Calculated properties

Formula  Symmetry  System  Functional  Remark  Result
m-HfO<sub>2</sub>  -  Ca atom occupying a Hf lattice site, net spin 0 μB at charge 0 and 1 μB at charge -1, in a metastable form at charge -1  DD-r2SCAN  one charge is never the lowest (negative U); such values missed their lab check  vertical transition energy for radiative electron capture, initial charge state 0 0.34 eV
RuSi  Pm-3m  unsupported 1.9-nm-thick nanosheet with (100) faces, made, 13 atomic layers, both faces Si-terminated  PBEsol on rescaled r2SCAN geometries  this method missed its lab check on elements' work functions  work function 5.43 eV
InGaZnO<sub>4</sub> with an amorphous structure  -  H atom (neighbours Zn at 1.58 Å (which has 4 O), Zn at 1.90 Å (4 O); nearest O at 2.32 and 2.70 Å) at an O vacancy holding one H (charge -1; as H on metal; the missing O was bonded to 1 In and 3 Zn; nearest metals In at 1.4 Å, Zn at 2.2 Å, Zn at 2.4 Å, Zn at 3.0 Å and In at 3.2 Å)  r²SCAN  such values missed their lab check, which had only other elements; a learned potential made the glass; metals trap two of the electrons, and in HSE06 such forms are almost never as stable as charge +1; includes a lasting rearrangement of the glass  ²H quadrupolar coupling constant (C_Q) 0.076 MHz; electric-field-gradient (EFG) asymmetry η 0.13
CuAl<sub>2</sub>  I4/mcm  Li diffusion via vacancies, on Al's site, paired with a vacancy of Al  r²SCAN  this method missed its lab check; an upper bound  extrinsic diffusion activation energy (fixed vacancy concentration) 0.52 eV
Si<sub>3</sub>Ge (P-4m2) containing 1.5×10²¹ Te atoms/cm³ in place of 4.17% of the Si atoms  -  ordered alloy, periodic array of neutral dopants, site beside 2 Si and 2 Ge, at the undoped r2SCAN lattice, site symmetry mm2, no spin-orbit coupling  HSE06 on r2SCAN geometries  this method missed its lab check; another form is close in energy, and other methods may prefer it  calculated band-gap change ΔE<sub>g</sub> for jellium electron doping of the pure host to the same carrier concentration -0.111 eV
amorphous SiO<sub>2</sub> with a surface OH density of 4.1 nm⁻²  -  Cl atom (bonded to Mo; one of 4 alike) of intact adsorbed MoOCl4, coverage 0.69 per nm²  r2SCAN ΔSCF on r2SCAN+rVV10 geometries  its lab check passed, but had no case like this; one small patch, and a learned potential made the glass; the surface is metastable, as it has a lower form  BE(Cl 2p3/2) relative to E<sub>vac</sub> of the surface prior to adsorption (single-line experimental calibration) 204.78 eV
gas-phase protolysis Pt(CH3)2(cod) + HCl → Pt(CH3)(cod)Cl + CH4  -  cod: 1,5-cyclooctadiene  ωB97X-D3(BJ)  -  d(Pt–Cl) of the new bond in the first product 2.31 angstrom; MBO of the newly formed Pt–Cl bond in product 1 0.78; Hirshfeld charge of Pt in the first product 0.39 e; newly formed H–C bond distance in product 2 1.10 angstrom; MBO(H–C) for the new bond in the second product 1.00
amorphous SiC:H with a hydrogen content of 42 at.% (simulation cell Si<sub>40</sub>C<sub>44</sub>H<sub>60</sub>)  -  one HF molecule, at one cell's lowest site, centred 2.38 Å from the nearest atom of the undisturbed glass, closest contact H to C 1.79 Å  r2SCAN+rVV10  not checked against measurements; the glass is a bond-switching model  incorporation energy E<sub>inc</sub> (free-gas reference, negative means bound) -0.53 eV; vibrational zero-point contribution to the solution energy E<sub>sol</sub> 0.06 eV
hydrogenated amorphous silicon carbonitride (a-SiCN:H, 39 at.% H, Si<sub>36</sub>N<sub>22</sub>C<sub>28</sub>H<sub>54</sub> cell)  -  reaction Si-N + HBr → Si-Br + H-N of one molecule with one Si-N bond, at one 1.76 Å bond picked as typical, with the attacked Si bonded to 1 H, 1 N and 2 C, and the leaving N to 3 Si at angles of 106° and 117° to the bond  r2SCAN+rVV10  the glass is a bond-switching model  ZPE(pre-reaction complex) − ZPE(free molecule) − ZPE(empty glass) 0.06 eV; ΔE<sub>ZPE</sub> for the reaction (starting from the free gas and the empty glass) 0.15 eV
CH3C adsorbed on Pt(111)  -  -  RPBE//rev-vdW-DF2  the same calculation in rev-vdW-DF2 missed its lab check  ΔE<sub>f</sub> [CH<sub>4</sub>(g)/H<sub>2</sub>(g) reference] 1.48 eV
gas-phase reaction Cu(hfac)2(NH3) → Cu(hfac)2 + NH3  -  hfac: hexafluoroacetylacetonato  PBE0-D3(BJ)  -  Cu-N bond distance to the departing ligand in the reactant complex 2.015 angstrom; sum of Wiberg-Mayer bond orders to the leaving ligand 0.31; relaxed bond force constant k<sub>relaxed</sub> for the bond that dissociates 116 N/m; net charge on the dissociating ligand in the undissociated reactant from Bader analysis 0.18 e; D<sub>e</sub> to unrelaxed fragments 142 kJ/mol
COH(a) → CO(a) + H(a) on the Si-terminated (10-12) face of TaSi<sub>2</sub>  -  -  RPBE//rev-vdW-DF2  not checked against measurements  ΔE of reaction with adsorbates at infinite separation -0.92 eV
hydrogen segregated at the Mo(110)∥Ru(0001) coincidence interface  -  one solute atom per 1.05 nm², matched at 15:16 surface cells, rotated by 24.7°, Ru strained by 3% and 0.9%  r²SCAN  this method missed its lab check; an idealized interface, with no sites tried inside the Ru  Rice-Wang ΔW<sub>sep</sub> per solute, solute retained on the cleaved Ru surface (< 0 embrittling) -0.77 eV; ΔW<sub>sep</sub> (solute on the Ru fracture surface) -0.12 J m-2
gaseous Ru(allyl)2(CO)2⁻  -  doublet, rearranged, anion of: bis(allyl)dicarbonylruthenium  ωB97X-D3(BJ)  -  distance between the closest pair of ruthenium and carbon atoms 1.857 angstrom
Al  Fm-3m  bound vacancy–nitrogen pair, vacancies in equilibrium, under 1 bar each of NH3 and H2, if no compound forms  RPBE on rescaled r2SCAN geometries  not checked against measurements; a site further from the vacancy may bind it more; beyond the dilute limit, so only a formal value  base-10 logarithm of the solid solubility of nitrogen at 800 °C in atoms per matrix atom -0.9
freestanding MoS<sub>2</sub> monolayer with adsorbed SiBr<sub>4</sub>  -  coverage 0.72 per nm², intact  RPBE-D3//r2SCAN+rVV10  not checked against measurements  adsorption energy E<sub>ads</sub> (negative = exothermic) -0.53 eV
polar orthorhombic (Pca21) ZrO2 with Sc on 6.25% of the cation sites and compensating vacancies on 1.56% of the O sites  -  (001) film at +3% biaxial strain, one quasi-random Zr30Sc2O63 cell  HSE06 on r2SCAN+rVV10 geometries  not checked against measurements  calculated band gap E<sub>g</sub> (counting any defect levels) 4.9 eV
diamond cubic Si  -  complex formed by C in an interstitial position and Sb on a lattice site, charge 0, spin 1/2, about Cs symmetry, nucleus: Si with 1 C at 1.80 Å and 3 Si at 2.33 to 2.41 Å, 3.08 Å from the atom with the most spin  DD-PBE0 on HSE06 geometries  -  integrated spin magnetization in the atom's Voronoi volume 0.015 electrons
TiN(100) (clean surface)  -  bis(ethylbenzene)molybdenum adsorbed on a full inhibitor layer of ethanol (bound by EtOH → C2H5O* + ½ H2; 6.7 per nm²), less one molecule per cell,, 1.78 nm² cell  optB88-vdW//r2SCAN+rVV10  not checked against measurements  molecular adsorption energy (negative if bound) -1.08 eV
Ge-I  -  N on a lattice site, net spin 0 μB at charge +1 and 1 μB at charge 0  r2SCAN + one-dimensional multiphonon theory with HSE06 coupling  other routes probably dominate; depends on where the coupling is taken; such values missed their lab check badly, and real capture can be far faster  hole capture cross section by direct multiphonon emission at room temperature for the defect in charge state 0 4.5e-20 cm²
the reaction Ir(MeCp)(cod)(g) + 9/2 CH3OH(g) → Ir(s) + 7 C2H4(g) + 9/2 HCHO(g)  -  cod: 1,5-cyclooctadiene  ωB97M(2) with measured sublimation enthalpies  the same calculation in ωB97M-V missed its lab check  ΔH(298 K) of reaction 7.31 eV
(110) surface of CsCl-type RuAl covered by a thin melt-quenched ruthenium film  -  layer of 32 atoms per nm², mean of 2 samples, 101 Å² surface cell  r2SCAN + Boltzmann transport  this method missed its lab check on pure metals; a learned potential made the layer; so thin a layer can crystallize, which makes the result depend on the cell  diffuse scattering fraction 1 - p (0 for specular scattering) 0.577; ⟨Δρ·d⟩ per surface, average over current directions, thick film 6.30 μΩ cm nm; (ρ<sub>film</sub> − ρ<sub>0</sub>)·t/2 for a thick film with two identical surfaces, j ∥ [001] 2.60 μΩ cm nm; (ρ<sub>film</sub> − ρ<sub>0</sub>)·t/2 for a thick film with two identical surfaces, j ∥ [1-10] 9.98 μΩ cm nm
gaseous MoO(CH3O)(OH)Br2  -  -  ωB97X-D3(BJ)  -  electric dipole moment 2.74 D
GaSb  F-43m  substitutional Si on the Ga sublattice at an anti-phase boundary on (110), charge +1  r2SCAN (VASP)  -  Q<sub>Bader</sub>(Si), site nearest the fault plane 0.1 e; d<sub>min</sub>(Si–Ga) at the site closest to the fault plane 2.458 angstrom; off-center displacement of Si at the site closest to the fault plane 0.04 angstrom; Q<sub>Bader</sub>(Si), far from the fault 0.2 e; shortest Si–Sb bond length far from the fault 2.623 angstrom; off-site shift Δr(Si) at a site remote from the fault 0.01 angstrom